Calculated properties

trigonal ThOsI in P3̄m1; r²SCAN+rVV10; V/N 31 Å^3/atom
BeCoF4 in Cmcm; r²SCAN+U; magnetic moment 0.0 μ_B/atom
tetragonal RbBiF₄ in P4/mmm; r2SCAN meta-GGA; V/N 17 Å^3/atom
orthorhombic NaMnAsO₄ in Imma; r²SCAN+U; ΔEf -1.8 eV/atom
tetragonal CoRh₂Zn in P4/mmm; r2SCAN meta-GGA; ΔEf -0.2 eV/atom
orthorhombic Cs₂AgNbSe₄ in Fddd; r2SCAN meta-GGA; ΔEf -1.1 eV/atom
hexagonal Sc₂Fe₃Al in P6₃/mmc; r2SCAN meta-GGA; ΔEf -0.3 eV/atom
Li5HS2 in P63/mmc; GGA-PBE; modulus of rigidity (G) 30 GPa; elastic modulus 71 GPa